First-principles data

self-trapped-hole peroxide state (q = +2) in a-In-Ga-Zn-O with In:Ga:Zn = 1:3:6, on atoms within a few Å of an O site at the top of the valence band, originally bonded to Zn at 1.96 Å, Zn at 1.96 Å, Zn at 2.02 Å, Zn at 2.04 Å | HSE06 (relaxed in HSE06) (remark: a learned potential made the glass; not checked against measurements, and a related check on crystals missed; one site in one model; a lower form of another sort isn't counted) | effective two-electron correlation energy (U_eff): -0.84 eV
the reaction Si3H8* → SiH3SiH2SiH2* + H* on Si-terminated hexagonal MoSi2(10-11) | harmonic transition-state theory on RPBE//rev-vdW-DF2 (remark: the saddle has no imaginary mode on a rigid slab; the saddle is mainly another motion than the bond's breaking) | common logarithm of the reaction probability per molecule striking the surface from the gas at 300 °C: -10.7
dried amorphous SiO2 with 1.4 × 10¹⁴ free OH/cm² and strained, exposed surface Si, reaction [C6H6N]* + Ru(tmm)(CO)3 → [C6H6N]Ru(tmm)(CO)2* + CO (Ru(tmm)(CO)3 = tricarbonyl(trimethylenemethane)ruthenium) at a full inhibitor layer of aniline (bound by aniline → C6H6N* + H*; 1.4 per nm²), less one molecule per cell,, 1.45 nm² cell | HSE06-D3(BJ)//r2SCAN+rVV10 (remark: not checked against measurements; an unconfirmed saddle; one patch of a glass that a learned potential made; the slab has a lower form) | apparent barrier (transition state vs. separated reactants): 1.40 eV | reaction barrier from the adsorbed state: 2.13 eV
decomposition of surface-bound CH into carbon and H adatoms on Mo(110) | rev-vdW-DF2 (remark: this method missed its lab check) | barrier height from the adsorbed reactant to the transition state: 1.11 eV
a-InGaZnO4 (cooling rate 3 K/ps), O atom (bonded to 1 In and 2 Ga; 2.32 Å from the defect) at an O vacancy (charge +2; the missing O was bonded to 2 In, 1 Ga and 1 Zn; nearest metals In at 2.3 Å, Zn at 2.4 Å, In at 2.4 Å, Ga at 2.7 Å and Zn at 3.2 Å) | r²SCAN (remark: not checked against measurements; a learned potential made the glass; without the cell's charged background, about 0.2 eV higher per unit of positive charge; with the core hole its sign may differ) | O 1s BE shift (initial state only) vs. mean O BE of the defect-free film: 0.21 eV | defect-induced initial-state shift in the O 1s binding energy of the same atom: 0.38 eV
amorphous Si3N4 with 4.3×10¹⁴ cm⁻² NH2 and 4.3×10¹⁴ cm⁻² NH, reaction [C2H3O2]* + Ru(EtCp)(NC4H4) → EtCp* + [C2H3O2]Ru(NC4H4) (Ru(EtCp)(NC4H4) = (ethylcyclopentadienyl)(pyrrolyl)ruthenium) at a full inhibitor layer of acetic acid (bound by AcOH + NH2* → C2H3O2* + NH3; 4.3 per nm²), 1.16 nm² cell, gas at 10 Pa | transition-state theory on ωB97M-V//r2SCAN+rVV10 (remark: not checked against measurements; from a constrained structure, not a true saddle; its edge-sharing tetrahedra may be unusually reactive; one patch of a glass that a learned potential made; the final products' energy is unknown; the slab has a lower form; with estimated vibrations) | log10 of the net rate per site in s⁻¹ at 150 °C, for this reaction in the absence of competing ones: -57.8 | log10 of the net rate per site in s⁻¹ at 250 °C, for this reaction in the absence of competing ones: -47.1 | log10 of the net rate per site in s⁻¹ at 350 °C, for this reaction in the absence of competing ones: -39.8
indium phosphide [F-43m], in tension along [210], other stresses relaxed | GGA-PBEsol (remark: the same calculation in r2SCAN missed its lab check) | ideal tensile strength (ITS, first local maximum in true stress): 11.3 GPa
bare RuAl (110) substrate, Si atom (in H4NSi3; bonded to H and N, and to 2 Ru and 2 Al of the surface) of reacted trisilylamine (split into H4NSi3 (on Al and Ru) and 5 × H (on Ru)), coverage 1.00 per nm² | r2SCAN+rVV10 (remark: other products may be lower) | height z (z = 0 at the top heavy atom of the adsorbate-free surface): 1.8 Å
amorphous gallium zinc oxide (Ga:Zn = 2:1 in atomic ratio) with interstitial fluorine, charge -1, as a fluoride ion, with F bonded to Ga at 1.93 Å, Ga at 1.99 Å | r²SCAN (remark: a learned potential made the glass) | ω_max of the defect (harmonic, host fixed): 417 1/cm | QTAIM charge of that F atom: -0.79 e
Si(100)-(2×1):Cl with one Cl on each dimer atom, etch step (*Ge)SiCl3 + Cl(g) → *Ge• + SiCl4(g) (Cl• breaking the last Si-Ge back bond, from the Si side; once the site has reacted with 2 Cl2; Ge in place of two of the site's Si neighbours), 1.18 nm² cell | transition-state theory on HSE06-D3(BJ)//r2SCAN+rVV10 with a ωB97M-V cluster correction (remark: r2SCAN+rVV10 missed its lab check on barriers; includes the strain of a crowded layer; semilocal DFT tends to lower or remove radicals' barriers; without the halogen atom's spin-orbit coupling) | log10(rate/s⁻¹) per free site, from the gas at 1 Torr and 25 °C: -2.9 | log10(rate/s⁻¹) per free site, from the gas at 1 Torr and 250 °C: 0.3 | log10(rate/s⁻¹) per free site, from the gas at 1 Torr and 600 °C: 2.1
an isolated pair of neutral He and S atoms, lowest electronic state found, spin-unrestricted | scalar-relativistic r2SCAN | net number of unpaired electrons at 2 Å: 2 | net number of unpaired electrons at 2.2 Å: 2 | net number of unpaired electrons at 2.4 Å: 2 | net number of unpaired electrons at 2.6 Å: 2 | net number of unpaired electrons at 2.8 Å: 2
scandium monosilicide [Cmcm], vacancy on the scandium sublattice | RPBE (remark: the same calculation in r2SCAN missed its lab check on diffusion in compounds) | migration barrier along the a axis: 2.09 eV | activation energy for diffusion along a (formation + migration), stoichiometric crystal at 300 °C: 4.03 eV | migration energy along the b axis: 2.64 eV | activation energy for diffusion along b (formation + migration), stoichiometric crystal at 300 °C: 4.58 eV | migration barrier along c: 2.09 eV | activation energy for diffusion along c (formation + migration), stoichiometric crystal at 300 °C: 4.03 eV